With scalar-relativistic r2SCAN, we obtain for the isolated neutral S–Hf diatomic system (different orbitals for different spins, lowest state found) (remark: spin-contaminated, so the true ground state's may differ) a difference between the numbers of majority- and minority-spin electrons at 1.1 Å of 0.00, a difference between the numbers of majority- and minority-spin electrons at 1.3 Å of 2, a difference between the numbers of majority- and minority-spin electrons at 1.4 Å of 0.00, a difference between the numbers of majority- and minority-spin electrons at 1.5 Å of 0.00, a difference between the numbers of majority- and minority-spin electrons at 1.6 Å of 0.00 and a difference between the numbers of majority- and minority-spin electrons at 1.8 Å of 0.00.